| compound | space group | theory | net magnetic moment μ [μB/atom] |
|---|---|---|---|
| Hg3SeS2 | C2 | HSE06 | 0.0 |